Relaxed structures from a DFT study of H2 adsorbed on Co/Si-terminated CoSi(100) precovered with 13.7 Si per nm²

They can include metastable forms and reference structures, such as a clean host or a free molecule. Learned potentials proposed many of the starting structures, and made any amorphous part.

A slab (Co48H2Si64), relaxed in rev-vdW-DF2 with the first 48 atoms held:
114
Lattice="12.4992 0 0 -3.1248 9.3744 0 0 0 25" pbc="T T F"
Co 0 2.219 6
Co 6.25 2.219 6
Co 3.125 5.344 6
Co 9.374 5.344 6
Co 0 8.469 6
Co 6.25 8.469 6
Si 0.983 0 6.055
Si 7.232 0 6.055
Si 4.107 3.125 6.055
Si 10.357 3.125 6.055
Si 0.983 6.25 6.055
Si 7.232 6.25 6.055
Si 4.687 0.58 6.874
Si 10.937 0.58 6.874
Co 2.468 1.562 6.929
Co 8.718 1.562 6.929
Si 1.562 3.704 6.874
Si 7.812 3.704 6.874
Co -0.657 4.687 6.929
Co 5.593 4.687 6.929
Si -1.562 6.829 6.874
Si 4.687 6.829 6.874
Co 2.468 7.812 6.929
Co 8.718 7.812 6.929
Co 4.687 2.468 8.21
Co 10.937 2.468 8.21
Co 1.562 5.593 8.21
Co 7.812 5.593 8.21
Co -1.562 8.718 8.21
Co 4.687 8.718 8.21
Si 0.58 1.562 8.264
Si 6.829 1.562 8.264
Si 3.704 4.687 8.264
Si 9.954 4.687 8.264
Si 0.58 7.812 8.264
Si 6.829 7.812 8.264
Co 5.344 0 9.139
Co 11.594 0 9.139
Si 3.125 0.983 9.084
Si 9.374 0.983 9.084
Co 2.219 3.125 9.139
Co 8.469 3.125 9.139
Si 0 4.107 9.084
Si 6.25 4.107 9.084
Co -0.906 6.25 9.139
Co 5.344 6.25 9.139
Si 3.125 7.232 9.084
Si 9.374 7.232 9.084
Co 0.012 2.221 10.406
Co 6.267 2.22 10.406
Co 3.124 5.334 10.437
Co 9.372 5.336 10.434
Co -0.005 8.461 10.431
Co 6.243 8.455 10.429
Si 0.986 0.014 10.505
Si 7.237 0.012 10.505
Si 4.12 3.126 10.472
Si 10.363 3.135 10.481
Si 0.98 6.243 10.486
Si 7.231 6.24 10.479
Si 4.695 0.584 11.262
Si 10.94 0.588 11.262
Si 1.557 3.689 11.297
Si 7.809 3.68 11.304
Co -0.651 4.705 11.347
Si 4.681 6.846 11.297
Si -1.572 6.856 11.293
Co 2.492 7.807 11.31
Co 8.738 7.799 11.308
Co 2.448 1.575 11.362
Co 8.696 1.572 11.373
Co 5.607 4.697 11.352
Co 4.722 2.451 12.583
Co 10.963 2.465 12.587
Si 3.736 4.614 12.688
Co 1.522 5.501 12.653
Co 7.805 5.493 12.659
Si 0.611 7.762 12.732
Si 6.845 7.757 12.718
Co 4.721 8.744 12.725
Co -1.53 8.773 12.728
Si 0.593 1.608 12.843
Si 9.993 4.641 12.751
Si 6.854 1.587 12.858
Co 8.471 9.269 13.421
Si 3.239 0.919 13.452
Si 9.489 0.921 13.459
Co -0.961 6.297 13.495
Co 5.286 6.286 13.549
Si 9.331 7.139 13.455
Si 3.082 7.18 13.461
Co 2.22 9.279 13.45
Si 6.187 4.037 13.589
Si -0.03 4.067 13.586
Co 2.266 3.084 13.69
Co 8.478 3.109 13.722
Si 2.72 5.23 14.831
Si 8.383 5.229 14.92
Si -0.858 7.926 15.123
Si 5.423 7.91 15.149
Si 0.456 0.115 15.198
Si 3.549 9.37 15.267
Si 7.389 9.301 15.521
Si 9.73 2.203 15.616
Si 3.463 2.257 15.611
Si -1.856 5.787 15.625
Si 1.122 9.311 15.558
Si 7.428 2.218 15.688
Si 1.156 2.371 15.689
Si -0.867 3.63 15.808
Si 6.149 5.703 15.757
Si 5.464 3.502 15.918
H 8.839 6.842 18.266
H 8.148 6.812 18.561

A slab (Co48H2Si64), relaxed in rev-vdW-DF2 with the first 48 atoms held:
114
Lattice="12.4992 0 0 -3.1248 9.3744 0 0 0 25" pbc="T T F"
Co 0 2.219 6
Co 6.25 2.219 6
Co 3.125 5.344 6
Co 9.374 5.344 6
Co 0 8.469 6
Co 6.25 8.469 6
Si 0.983 0 6.055
Si 7.232 0 6.055
Si 4.107 3.125 6.055
Si 10.357 3.125 6.055
Si 0.983 6.25 6.055
Si 7.232 6.25 6.055
Si 4.687 0.58 6.874
Si 10.937 0.58 6.874
Co 2.468 1.562 6.929
Co 8.718 1.562 6.929
Si 1.562 3.704 6.874
Si 7.812 3.704 6.874
Co -0.657 4.687 6.929
Co 5.593 4.687 6.929
Si -1.562 6.829 6.874
Si 4.687 6.829 6.874
Co 2.468 7.812 6.929
Co 8.718 7.812 6.929
Co 4.687 2.468 8.21
Co 10.937 2.468 8.21
Co 1.562 5.593 8.21
Co 7.812 5.593 8.21
Co -1.562 8.718 8.21
Co 4.687 8.718 8.21
Si 0.58 1.562 8.264
Si 6.829 1.562 8.264
Si 3.704 4.687 8.264
Si 9.954 4.687 8.264
Si 0.58 7.812 8.264
Si 6.829 7.812 8.264
Co 5.344 0 9.139
Co 11.594 0 9.139
Si 3.125 0.983 9.084
Si 9.374 0.983 9.084
Co 2.219 3.125 9.139
Co 8.469 3.125 9.139
Si 0 4.107 9.084
Si 6.25 4.107 9.084
Co -0.906 6.25 9.139
Co 5.344 6.25 9.139
Si 3.125 7.232 9.084
Si 9.374 7.232 9.084
Co 0.012 2.221 10.406
Co 6.267 2.22 10.406
Co 3.124 5.334 10.438
Co 9.372 5.336 10.434
Co -0.005 8.461 10.431
Co 6.243 8.455 10.429
Si 0.986 0.014 10.505
Si 7.237 0.012 10.505
Si 4.12 3.126 10.472
Si 10.363 3.135 10.481
Si 0.98 6.243 10.486
Si 7.231 6.24 10.479
Si 4.695 0.584 11.262
Si 10.94 0.588 11.262
Si 1.557 3.689 11.297
Si 7.809 3.68 11.304
Co -0.651 4.705 11.347
Si 4.682 6.846 11.297
Si -1.572 6.856 11.293
Co 2.492 7.807 11.31
Co 8.738 7.8 11.308
Co 2.448 1.575 11.362
Co 8.696 1.572 11.373
Co 5.607 4.697 11.352
Co 4.722 2.451 12.583
Co 10.962 2.465 12.587
Si 3.736 4.614 12.688
Co 1.522 5.502 12.653
Co 7.805 5.493 12.66
Si 0.611 7.762 12.731
Si 6.845 7.757 12.718
Co 4.721 8.744 12.725
Co -1.53 8.774 12.727
Si 0.593 1.608 12.843
Si 9.993 4.641 12.751
Si 6.854 1.587 12.858
Co 2.22 9.28 13.45
Co 8.471 9.269 13.422
Si 3.239 0.92 13.451
Si 9.489 0.92 13.459
Co -0.961 6.298 13.495
Co 5.287 6.286 13.549
Si 9.331 7.139 13.455
Si 3.082 7.18 13.461
Si 6.187 4.037 13.589
Si -0.03 4.068 13.587
Co 2.266 3.085 13.69
Co 8.479 3.108 13.722
Si 2.72 5.23 14.831
Si 8.383 5.23 14.92
Si -0.857 7.927 15.122
Si 5.422 7.911 15.147
Si 0.457 0.116 15.198
Si 3.547 9.369 15.267
Si 7.389 9.299 15.523
Si 9.73 2.202 15.616
Si 3.463 2.259 15.611
Si -1.857 5.79 15.626
Si 1.121 9.312 15.558
Si 7.427 2.217 15.687
Si 1.155 2.372 15.689
Si -0.868 3.632 15.809
Si 6.149 5.705 15.76
Si 5.464 3.503 15.919
H 8.47 4.327 18.507
H 8.751 5.004 18.678

A slab (Co48H2Si64), relaxed in rev-vdW-DF2 with the first 48 atoms held:
114
Lattice="12.4992 0 0 -3.1248 9.3744 0 0 0 25" pbc="T T F"
Co 0 2.219 6
Co 6.25 2.219 6
Co 3.125 5.344 6
Co 9.374 5.344 6
Co 0 8.469 6
Co 6.25 8.469 6
Si 0.983 0 6.055
Si 7.232 0 6.055
Si 4.107 3.125 6.055
Si 10.357 3.125 6.055
Si 0.983 6.25 6.055
Si 7.232 6.25 6.055
Si 4.687 0.58 6.874
Si 10.937 0.58 6.874
Co 2.468 1.562 6.929
Co 8.718 1.562 6.929
Si 1.562 3.704 6.874
Si 7.812 3.704 6.874
Co -0.657 4.687 6.929
Co 5.593 4.687 6.929
Si -1.562 6.829 6.874
Si 4.687 6.829 6.874
Co 2.468 7.812 6.929
Co 8.718 7.812 6.929
Co 4.687 2.468 8.21
Co 10.937 2.468 8.21
Co 1.562 5.593 8.21
Co 7.812 5.593 8.21
Co -1.562 8.718 8.21
Co 4.687 8.718 8.21
Si 0.58 1.562 8.264
Si 6.829 1.562 8.264
Si 3.704 4.687 8.264
Si 9.954 4.687 8.264
Si 0.58 7.812 8.264
Si 6.829 7.812 8.264
Co 5.344 0 9.139
Co 11.594 0 9.139
Si 3.125 0.983 9.084
Si 9.374 0.983 9.084
Co 2.219 3.125 9.139
Co 8.469 3.125 9.139
Si 0 4.107 9.084
Si 6.25 4.107 9.084
Co -0.906 6.25 9.139
Co 5.344 6.25 9.139
Si 3.125 7.232 9.084
Si 9.374 7.232 9.084
Co 0.012 2.221 10.406
Co 6.267 2.22 10.406
Co 3.124 5.334 10.438
Co 9.372 5.335 10.434
Co -0.005 8.461 10.431
Co 6.243 8.455 10.428
Si 0.986 0.014 10.505
Si 7.237 0.012 10.505
Si 4.119 3.126 10.472
Si 10.362 3.135 10.481
Si 0.98 6.243 10.486
Si 7.231 6.239 10.478
Si 4.695 0.584 11.262
Si 10.939 0.588 11.262
Si 1.557 3.689 11.297
Si 7.809 3.68 11.304
Co -0.651 4.705 11.347
Si 4.681 6.846 11.297
Si -1.572 6.856 11.293
Co 2.492 7.807 11.31
Co 8.737 7.799 11.308
Co 2.448 1.575 11.362
Co 8.696 1.572 11.373
Co 5.607 4.697 11.352
Co 4.722 2.451 12.584
Co 10.963 2.464 12.587
Si 3.736 4.614 12.688
Co 1.522 5.502 12.653
Co 7.805 5.493 12.66
Si 0.61 7.762 12.732
Si 6.844 7.757 12.717
Co 4.72 8.744 12.725
Co -1.53 8.773 12.726
Si 0.593 1.607 12.843
Si 9.993 4.641 12.751
Si 6.854 1.587 12.858
Co 8.471 9.268 13.422
Si 3.238 0.919 13.451
Si 9.489 0.921 13.46
Co -0.962 6.297 13.496
Co 5.287 6.286 13.549
Si 9.331 7.139 13.455
Si 3.082 7.18 13.461
Co 2.219 9.28 13.45
Si 6.187 4.038 13.588
Si -0.029 4.066 13.585
Co 2.265 3.084 13.689
Co 8.478 3.109 13.722
Si 2.72 5.23 14.831
Si 8.381 5.229 14.921
Si -0.858 7.927 15.12
Si 5.422 7.912 15.147
Si 0.457 0.116 15.196
Si 3.547 9.37 15.268
Si 7.39 9.3 15.523
Si 9.729 2.203 15.617
Si 3.461 2.257 15.612
Si -1.86 5.792 15.631
Si 1.12 9.311 15.559
Si 7.426 2.218 15.688
Si 1.154 2.373 15.689
Si -0.87 3.633 15.805
Si 6.146 5.704 15.76
Si 5.462 3.502 15.915
H -1.448 8.664 18.514
H -1.174 9.359 18.604

A slab (Co48H2Si64), relaxed in rev-vdW-DF2 with the first 48 atoms held:
114
Lattice="12.4992 0 0 -3.1248 9.3744 0 0 0 25" pbc="T T F"
Co 0 2.219 6
Co 6.25 2.219 6
Co 3.125 5.344 6
Co 9.374 5.344 6
Co 0 8.469 6
Co 6.25 8.469 6
Si 0.983 0 6.055
Si 7.232 0 6.055
Si 4.107 3.125 6.055
Si 10.357 3.125 6.055
Si 0.983 6.25 6.055
Si 7.232 6.25 6.055
Si 4.687 0.58 6.874
Si 10.937 0.58 6.874
Co 2.468 1.562 6.929
Co 8.718 1.562 6.929
Si 1.562 3.704 6.874
Si 7.812 3.704 6.874
Co -0.657 4.687 6.929
Co 5.593 4.687 6.929
Si -1.562 6.829 6.874
Si 4.687 6.829 6.874
Co 2.468 7.812 6.929
Co 8.718 7.812 6.929
Co 4.687 2.468 8.21
Co 10.937 2.468 8.21
Co 1.562 5.593 8.21
Co 7.812 5.593 8.21
Co -1.562 8.718 8.21
Co 4.687 8.718 8.21
Si 0.58 1.562 8.264
Si 6.829 1.562 8.264
Si 3.704 4.687 8.264
Si 9.954 4.687 8.264
Si 0.58 7.812 8.264
Si 6.829 7.812 8.264
Co 5.344 0 9.139
Co 11.594 0 9.139
Si 3.125 0.983 9.084
Si 9.374 0.983 9.084
Co 2.219 3.125 9.139
Co 8.469 3.125 9.139
Si 0 4.107 9.084
Si 6.25 4.107 9.084
Co -0.906 6.25 9.139
Co 5.344 6.25 9.139
Si 3.125 7.232 9.084
Si 9.374 7.232 9.084
Co 0.012 2.221 10.406
Co 6.267 2.22 10.406
Co 3.124 5.334 10.437
Co 9.372 5.336 10.434
Co -0.005 8.461 10.431
Co 6.243 8.455 10.429
Si 0.985 0.014 10.505
Si 7.237 0.012 10.505
Si 4.12 3.126 10.471
Si 10.363 3.135 10.481
Si 0.98 6.243 10.486
Si 7.231 6.24 10.478
Si 4.695 0.584 11.262
Si 10.94 0.588 11.262
Si 1.557 3.689 11.297
Si 7.809 3.68 11.304
Co -0.651 4.705 11.347
Si 4.681 6.846 11.297
Si -1.572 6.856 11.294
Co 2.491 7.808 11.31
Co 8.738 7.799 11.308
Co 2.448 1.575 11.362
Co 8.696 1.572 11.373
Co 5.608 4.698 11.352
Co 4.722 2.451 12.582
Co 10.963 2.465 12.586
Si 3.736 4.613 12.684
Co 1.523 5.502 12.653
Co 7.804 5.494 12.66
Si 0.61 7.762 12.732
Si 6.844 7.757 12.718
Co 4.72 8.744 12.725
Co -1.53 8.774 12.728
Si 0.593 1.607 12.842
Si 9.993 4.641 12.751
Si 6.854 1.587 12.858
Co 2.219 9.281 13.45
Co 8.471 9.268 13.423
Si 3.239 0.92 13.451
Si 9.489 0.921 13.46
Co -0.962 6.297 13.497
Co 5.286 6.286 13.55
Si 9.331 7.139 13.455
Si 3.081 7.183 13.461
Si 6.187 4.037 13.588
Si -0.028 4.067 13.585
Co 2.266 3.084 13.688
Co 8.478 3.109 13.722
Si 2.735 5.23 14.827
Si 8.381 5.229 14.921
Si -0.858 7.928 15.123
Si 5.421 7.912 15.147
Si 0.456 0.118 15.199
Si 3.545 9.37 15.269
Si 7.389 9.3 15.524
Si 9.729 2.204 15.616
Si 3.461 2.26 15.612
Si -1.861 5.793 15.631
Si 1.12 9.314 15.557
Si 7.426 2.218 15.688
Si 1.154 2.375 15.689
Si -0.87 3.634 15.805
Si 6.146 5.705 15.76
Si 5.462 3.503 15.917
H 1.604 6.265 17.824
H 1.173 6.438 18.416

A slab (Co48H2Si64), relaxed in rev-vdW-DF2 with the first 48 atoms held:
114
Lattice="12.4992 0 0 -3.1248 9.3744 0 0 0 25" pbc="T T F"
Co 0 2.219 6
Co 6.25 2.219 6
Co 3.125 5.344 6
Co 9.374 5.344 6
Co 0 8.469 6
Co 6.25 8.469 6
Si 0.983 0 6.055
Si 7.232 0 6.055
Si 4.107 3.125 6.055
Si 10.357 3.125 6.055
Si 0.983 6.25 6.055
Si 7.232 6.25 6.055
Si 4.687 0.58 6.874
Si 10.937 0.58 6.874
Co 2.468 1.562 6.929
Co 8.718 1.562 6.929
Si 1.562 3.704 6.874
Si 7.812 3.704 6.874
Co -0.657 4.687 6.929
Co 5.593 4.687 6.929
Si -1.562 6.829 6.874
Si 4.687 6.829 6.874
Co 2.468 7.812 6.929
Co 8.718 7.812 6.929
Co 4.687 2.468 8.21
Co 10.937 2.468 8.21
Co 1.562 5.593 8.21
Co 7.812 5.593 8.21
Co -1.562 8.718 8.21
Co 4.687 8.718 8.21
Si 0.58 1.562 8.264
Si 6.829 1.562 8.264
Si 3.704 4.687 8.264
Si 9.954 4.687 8.264
Si 0.58 7.812 8.264
Si 6.829 7.812 8.264
Co 5.344 0 9.139
Co 11.594 0 9.139
Si 3.125 0.983 9.084
Si 9.374 0.983 9.084
Co 2.219 3.125 9.139
Co 8.469 3.125 9.139
Si 0 4.107 9.084
Si 6.25 4.107 9.084
Co -0.906 6.25 9.139
Co 5.344 6.25 9.139
Si 3.125 7.232 9.084
Si 9.374 7.232 9.084
Co 0.012 2.221 10.406
Co 6.267 2.22 10.406
Co 3.124 5.334 10.438
Co 9.372 5.335 10.434
Co -0.005 8.461 10.431
Co 6.243 8.455 10.428
Si 0.986 0.014 10.505
Si 7.237 0.012 10.505
Si 4.12 3.126 10.472
Si 10.363 3.135 10.481
Si 0.98 6.243 10.486
Si 7.231 6.24 10.478
Si 4.696 0.584 11.262
Si 10.94 0.588 11.262
Si 1.557 3.689 11.297
Si 7.809 3.68 11.304
Co -0.651 4.705 11.347
Si 4.681 6.846 11.297
Si -1.572 6.856 11.293
Co 2.492 7.807 11.31
Co 8.738 7.799 11.308
Co 2.448 1.575 11.362
Co 8.696 1.572 11.373
Co 5.607 4.698 11.353
Co 4.722 2.451 12.584
Co 10.963 2.465 12.586
Si 3.736 4.614 12.688
Co 1.522 5.502 12.653
Co 7.805 5.493 12.66
Si 0.61 7.762 12.732
Si 6.845 7.757 12.717
Co 4.721 8.744 12.725
Co -1.53 8.773 12.726
Si 0.593 1.607 12.843
Si 9.993 4.641 12.751
Si 6.854 1.587 12.858
Co 8.471 9.269 13.422
Si 3.239 0.919 13.451
Si 9.489 0.921 13.46
Co -0.962 6.297 13.496
Co 5.287 6.286 13.549
Si 9.331 7.139 13.455
Si 3.082 7.18 13.461
Co 2.22 9.28 13.45
Si 6.187 4.038 13.588
Si -0.029 4.066 13.585
Co 2.266 3.084 13.689
Co 8.479 3.109 13.722
Si 2.719 5.23 14.831
Si 8.382 5.229 14.921
Si -0.857 7.927 15.121
Si 5.423 7.911 15.148
Si 0.457 0.116 15.197
Si 3.547 9.37 15.267
Si 7.39 9.3 15.523
Si 9.73 2.203 15.616
Si 3.461 2.257 15.612
Si -1.859 5.792 15.631
Si 1.121 9.311 15.558
Si 7.427 2.217 15.688
Si 1.154 2.372 15.689
Si -0.869 3.633 15.806
Si 6.148 5.704 15.76
Si 5.463 3.502 15.915
H -1.341 8.715 18.523
H 2.058 0.036 18.606
